Calculated properties

1. LiMoOsAl [F-43m], (110) surface, 8.5 Å film: vdW-DF-cx work function 3.74 eV